Simulation summary

compound  symmetry  theory  remark  result
MgLaCuP₂  P3m1  LDA  -  hole mass (harmonic mean over directions) 0.379 m_e; shear modulus (Hill average) 46.89 GPa; Young's modulus (Hill average) 119.7 GPa; elastic constant C11 161.0 GPa; elastic constant C12 50.30 GPa
TiNbN  P4/nmm  HSE  without LO-TO splitting  highest zone-center phonon 618 cm-1
Hf₂Zr₄Ga₃N₃  P1  r2SCAN+SOC  -  theoretical band gap 0.0 eV
Y₂MoWO₈  C2  GGA-PBEsol  -  magnetic moment 0.2 μB/atom